Simulation summary

Crystal	Symmetry	System	Method	Density of states within about 0.2 eV of the Fermi energy [states/eV per atom]	Average Fermi velocity [10⁵ m/s]
LiZn	R-3m	at 3 GPa	PBEsol	0.319	9.830